Simulation summary

[PBEsol] O diffusion along the Σ13 (510)[001] symmetric tilt grain boundary in bcc W (remark: the same calculation in r2SCAN missed its lab check): migration activation energy Em of the O interstitial along [001] = 0.74 eV, migration activation energy Em of the O interstitial along [1-50] = 3.30 eV
[CCSD(T) with measured sublimation enthalpies and rev-vdW-DF2's formation energy of the solid] the reaction Ti(C6H6)2(g) + Si2H6(g) → TiSi2(s) + C6H6(g) + 3 C2H2(g) + 3 H2(g): ΔHr at 298 K = 4.04 eV
[harmonic transition-state theory on rev-vdW-DF2] the reaction SiH2I2* → SiH2I* + I* on Si-terminated tetragonal MoSi2(112) precovered with 1.8 C6H6 per nm², 1.65 nm² cell (remark: this method missed its lab check on clean surfaces' barriers): log10 kf(200 °C) in s⁻¹ = 8.9, log10 kf(300 °C) in s⁻¹ = 9.5, log10 kf(400 °C) in s⁻¹ = 9.9, common logarithm of the reaction probability per surface collision from the gas phase at 300 °C, layer blocking not included = -1.5
[HSE06 on r²SCAN geometries] amorphous In-Ga-Zn-O (In:Ga:Zn = 4:2:3), In atom (with a share of the trapped electrons; neighbours O at 2.09, 2.16 and 2.17 Å; nearest metal In at 2.82 Å; 1.73 Å from the defect) at an O vacancy holding one H (charge -1; as H on metal; the missing O was bonded to 2 In and 2 Zn; nearest metals In at 1.7 Å, In at 2.1 Å, Zn at 2.3 Å, Zn at 2.3 Å and In at 3.2 Å) (remark: such values missed their lab check, which had only other elements; a learned potential made the glass; metals trap two of the electrons, and in HSE06 such forms are almost never as stable as charge +1): C_Q(¹¹⁵In) = -233 MHz, quadrupolar asymmetry parameter ηQ = 0.33
[harmonic transition-state theory on r²SCAN+rVV10//rev-vdW-DF2] decomposition of adsorbed Pt(CH₃)(CO)₂ to adsorbed Pt(CO)₂ and adsorbed CH₃ on the Pt(111) surface (remark: the same calculation in rev-vdW-DF2 missed its lab check on barriers; the barrier may be too low, as DFT didn't follow the whole path; an earlier saddle may be higher): log10(k_rev/s⁻¹) at 300 °C, per site at unit coverages = 6.5
[RPBE on r²SCAN geometries] PtAl₂ (platinum dialuminide) (Fm-3m), Zn_Pt center, element-rich limits at μi = μi(pure element) or where a vacancy formation energy reaches zero, other compounds neglected (remark: not checked against measurements): solution energy of Zn under Pt-rich conditions, relative to bulk Zn = 2.47 eV, solution energy of Zn under Al-rich conditions, relative to bulk Zn = -0.16 eV
[transition-state theory on HSE06-D3(BJ) on r²SCAN+rVV10 geometries] one Ne atom on free-standing monolayer 1H-MoS₂ with two S vacancies, one in each face and as close as they can be (remark: not checked against measurements; bonds of the sheet break open; assumes that the spin changes freely; rough, by a factor of ten or more; no tunnelling): log10 of the permeation rate per pore in s⁻¹ from the gas at 1 bar and 25 °C = -87.0, log10 of the permeation rate per pore in s⁻¹ from the gas at 1 bar and 400 °C = -35.1
[PBEsol] a-Ni₅₄Al₃₆O₁₀, from a melt-quench simulation (remark: its elements have begun to separate, so it may depend on the cell's size; a learned potential made the glass): mass density = 6.12 g/cc
[PBEsol ΔSCF on HSE06 geometries] orthorhombic Hf0.5Zr0.5O2(100) on amorphous SiO2, O atom (bonded to 1 Si at 1.63 Å, 1 Hf at 2.08 Å and 1 Zr at 2.34 Å; 3.2 Å from the defect's centre; at the interface) at an O vacancy with added F (charge 0; spin moment 1 μB; 0.7 Å into the orthorhombic Hf0.5Zr0.5O2 from the interface) in a stack (remark: atoms' shifts narrowly missed their lab check; one small model of the interface; the alloy is an ordered stand-in): initial-state (ground-state) contribution to the O 1s CLS vs. the mean line in pristine orthorhombic Hf₀.₅Zr₀.₅O₂ = -0.03 eV, O 1s ΔBE, final-state part (ref. mean line inside defect-free o-Hf₀.₅Zr₀.₅O₂) = 0.50 eV
[HSE06] a regular Ge-Ge bond with added NH near the interface of nitrided GeO2 on Ge(001), 1.1 Å into the Ge from interface 2 (remark: one site in one model): M_tot (spin) for charge state +1 = 1 μ_B, highest Hirshfeld atomic spin density, on Ge, q = +1 = 0.40 μ_B
[r²SCAN+rVV10] freestanding polar orthorhombic (Pmn2_1) HfO₂ (011) slab with 5 cation layers, indexed on a 3.4 × 5.1 × 3.8 Å cell, at -3% biaxial strain, bare, faces named by its polarization as cut (remark: not checked against measurements; the film left that phase as it relaxed, and what it became depends on the search): excess stress per surface in the direction of the 6.61 Å cell edge (positive values tensile) = 5.81 N/m, excess stress per surface transverse to the 6.61 Å cell edge (positive values tensile) = 3.91 N/m, magnitude of the excess shear stress per face along the 6.61 Å cell edge = 1.44 N/m
[HSE06 ΔSCF on r²SCAN+rVV10 geometries] bare (101) surface of anatase TiO₂, surface O atom (bonded to 2 Ti, and to Cl of the adsorbate; 0.1 Å above the adsorbate-free surface's top heavy atom) beside reacted ClF3 (split into ClF2 (on O) and F (on Ti)), at a coverage of 0.86/nm² (remark: its lab check passed, but had no case like this; other products may be lower): O 1s BE (vs. E_vac of the adsorbate-free surface, one-point calibration to experiment) = 536.53 eV, ΔEB(O 1s) relative to the substrate line = 0.89 eV